r2SCAN+rVV10 gives KBaHgAs (F-43m) (temperature: 300) a phonon thermal conductivity along the c axis at 300 K from r2SCAN Boltzmann transport calculations of 0.47 W/(m·K). Boltzmann equation in PET-MAD, on a structure that the potential relaxed and DFT didn't predicts that NaCaAl4Ge3As (P3m1) (temperature: 300) has an average κL at 300 K (MLIP, BTE) of 4.84 W/(m·K), a phonon thermal conductivity in the direction of highest conductivity at 300 K from Boltzmann transport calculations with an ML potential of 6.62 W/(m·K), a lattice thermal conductivity along the least conductive direction at 300 K (BTE, machine-learned potential) of 1.28 W/(m·K), a κL,max/κL,min at 300 K (MLIP, BTE) of 5.18, a mean lattice contribution to the thermal conductivity at 300 K with all elements monoisotopic (Boltzmann equation, machine-learnt potential) of 4.95 W/(m·K) and a mode-averaged relative phonon linewidth ⟨Γ/ω⟩ (MLFF + BTE, 300 K) of 1.22 %.